r²SCAN+rVV10 gives a freestanding Hf0.5Zr0.5O2 membrane with (101) faces and 8 cation layers, derived from the polar oIII polymorph (Pca2_1) (polar direction c, Hf/Zr/Hf/Zr plane sequence, per 37 Å² cell the positive face gains 1 Cl⁻ and the negative face an equal number of H⁺) (remark: not checked against measurements) a Δd_7,8/d_bulk (cation layers counted from the positive-polarization face) of -10.4 %.